{"formula": "clean Si₀.₅Ge₀.₅(001) 2x1", "case": "reaction SiH2Cl2(g) → SiHCl2* + H* (dissociative adsorption) at the two atoms of one dimer (bare Si and bare Si), 2.46 nm² cell", "xc": "r²SCAN+rVV10", "remark": "not checked against measurements; one random arrangement of the alloy", "adsorption energy before reaction (negative if bound) [eV]": -0.40, "reaction energy (from the separated reactants to the product) [eV]": -2.34}
{"formula": "F/Si(110) at a coverage of one F on every top-layer Si atom", "case": "etch step (*Si)(*SiF)SiF2 + HF(g) → (*SiF)SiF3 + *SiH (HF breaking the Si-Si back bond; once the site has reacted with 1 F2), 1.25 nm² cell", "xc": "RPBE//r²SCAN+rVV10", "remark": "not checked against measurements", "adsorption energy before reaction (negative if bound) [eV]": 0.03, "reaction energy (from the separated reactants to the product) [eV]": -1.95}
{"formula": "fluorinated monoclinic HfO2(-111), with 18.3 F per nm²", "case": "ligand transfer F* + Al(C2H5)3 → C2H5* + AlF(C2H5)2, which hands C2H5 to a top Hf atom (originally bonded to 5 F and 3 O), 1.31 nm² cell", "xc": "HSE06-D3(BJ)//r²SCAN+rVV10", "remark": "not checked against measurements; the starting site has a lower form; the surface is metastable, as it has a lower form", "adsorption energy before reaction (negative if bound) [eV]": -1.08, "reaction energy (from the separated reactants to the separated products) [eV]": 0.06, "reaction energy (from the separated reactants to the adsorbed products, before desorption) [eV]": -1.80, "desorption energy of the gaseous product [eV]": 1.87}
{"formula": "α-cristobalite SiO2(101) with 4.9 F per nm²", "case": "etch step (*O)SiF3 + H(g) → *O• + SiHF3(g) (H• breaking the last Si-O back bond, from the Si side; once the site has reacted with 2 HF), 1.63 nm² cell", "xc": "r²SCAN+rVV10", "remark": "not checked against measurements", "adsorption energy before reaction (negative if bound) [eV]": -0.04, "reaction energy (from the separated reactants to the separated products) [eV]": 2.00, "reaction energy (from the separated reactants to the adsorbed products, before desorption) [eV]": 1.57, "desorption energy of the gaseous product [eV]": 0.43}